DFT results

Q: What does PET-OMat-S (machine-learned potential) give for TiNb2Pt4Al [R-3m, rhombohedral] (remark: without LO-TO splitting)?
A: The maximum zone-center phonon frequency (no LO-TO splitting) is 404 cm-1.

Q: What does N12 give for AgCuIn2S4 [I-42m, tetragonal]?
A: The harmonic average of the effective mass of holes over crystal directions is 0.256 mₑ, the GH is 23.12 GPa, the Young's modulus E in the Hill approximation is 62.11 GPa, the elastic stiffness constant C11 is 85.40 GPa and the elastic stiffness constant C12 is 59.89 GPa.